WC predicts that Pb_{Si} in FeSi in No. 221 (1 out of 16) (remark: doubtful: the average over energy may be far from the value at the Fermi level itself, and can even change the other way) has a density of states within about 0.4 eV of the Fermi level of 0.550 states/eV per atom.
SG4 predicts that the ThCuAsO(100) surface in No. 129 (d_slab = 5.9 Å) has a calculated band gap of 0.00 eV.